DFT results

| formula | space group | system | method | result |
|---|---|---|---|---|
| β1-Cu3Al | - | - | AM05 | density of states within about 0.2 eV of the Fermi energy 0.265 states/eV per atom; mean Fermi speed 11.87 10⁵ m/s |
| InHgBi2As2 | Pm | on the lattice of CdHgBi2As2 | AM05 | density of states within about 0.2 eV of the Fermi energy 0.445 states/eV per atom |
| cubic Mn2RuSn | F-43m | -1.5% biaxial strain parallel to (111) | BEEF-vdW | density of states within about 0.2 eV of the Fermi energy 1.027 states/eV per atom; mean Fermi speed 1.999 10⁵ m/s; spin polarization near EF -51.88 %; maximum site-projected spin moment 3.423 μ_B |
| Li7P | Fm-3m | - | MS2 | density of states within about 0.2 eV of the Fermi energy 0.376 states/eV per atom |